Computed values

Within HSE06 + spin-orbit coupling, holes in Ca2Ag3TaO6 (space group C2/m) is found to have a 900 K Seebeck coefficient when doped to 1e+18 carriers per cubic centimeter of 862 μV/K, a 900 K Seebeck coefficient when doped to 1e+19 carriers per cubic centimeter of 664 μV/K, a 900 K Seebeck coefficient when doped to 1e+20 carriers per cubic centimeter of 465 μV/K and a 900 K Seebeck coefficient when doped to 1e+21 carriers per cubic centimeter of 265 μV/K.